First-principles data

Formula  Symmetry  System  Theory  Remark  on-site spring constant k_min of iron in the most compliant direction [eV/Å²]  Intermediate principal value of the onsite force-constant tensor Φ_ii of the iron atom [eV/Å²]  on-site force constant of Fe along the stiffest direction [eV/Å²]
rutile tin dioxide  P42/mnm  Fe in an interstitial position (Fe_i), +2 charge state with 4 unpaired e⁻  r2SCAN  -  6.5  11.3  30.2
wurtzite zinc oxide  P63mc  Fe in an interstitial position (Fe_i), +2 charge state with 4 unpaired e⁻  PBEsol  sensitive to a small gap between the defect's levels  7.5  8.3  17.6